Computed values

WPbO4 (P213) (on the lattice of WSnO4) was studied in DFT (r2SCAN), where its hole effective mass (harmonic mean over directions) equals 4.344 mₑ.
Within DFT (PBEsol), Cd5BeS3Te3 (Cm, monoclinic) ((001) biaxial strain, ε = -3.6%) is found to have a hole effective mass (harmonic mean over directions) of 0.259 mₑ, a total energy per atom referenced to zero strain of 16.27 meV/atom and a direction-averaged in-plane stress σ_ip (positive for tension) of -2.719 GPa.
Within DFT-LDA, C16H2Br2F10N4 (P-1, triclinic) (under 4 GPa pressure) is found to have a hole effective mass (harmonic mean over directions) of 2.094 mₑ.
CaPb2Zr3O9 (Cmmm, orthorhombic) (under 4.5 GPa pressure) was studied in DFT (PBEsol), where its hole effective mass (harmonic mean over directions) equals 1.643 mₑ.
Within OFR2, C4H8N2O4 (C2/m, monoclinic) (+1.2% [100]/[010] shear strain) (remark: doubtful) is found to have a hole effective mass (harmonic mean over directions) of 5.763 mₑ.
Within DFT (r2SCAN), NaCdAsO4 (I-4, tetragonal) is found to have a hole effective mass (harmonic mean over directions) of 5.240 mₑ.
Within AM05, BaCaZnP2 (Cmc2_1, orthorhombic) is found to have a hole effective mass (harmonic mean over directions) of 0.334 mₑ.
S (P21/c) (at 8 GPa) was studied in vdW-DF, where its hole effective mass (harmonic mean over directions) equals 0.998 mₑ.